ordered Ba0.5Sr0.5MnO3 (space group P-6m2), ferromagnetic by PBEsol+U => largest spin moment on one atom 2.660 μB
Nb2Mn2Li2O9 (space group C2/c) by r²SCAN => largest spin moment on one atom 3.730 μB